Simulation summary

Formula & Symmetry & Functional & Result \\
\hline
Co5MnHf2B2 & P4/mbm, no. 127 & r2SCAN & formation energy from the elements -0.48 eV per atom \\
RhAg6F8 & R-3m, no. 166 & r2SCAN & color coordinate L* 43; CIELAB a* 3; b* (CIELAB color) 0.00; CIELAB chroma C* 3 \\
TcRb2Br5Cl & I4mm, no. 107 & r2SCAN+rVV10 shifted to the HSE06 gap & refractive index perpendicular to the c axis at 589 nm 2.20; refractive index at 589 nm for light polarized along c 2.12 \\
Ca6P2NBr3 & C2/m, no. 12 & r2SCAN+rVV10 & electron effective mass m* 0.58 m0 \\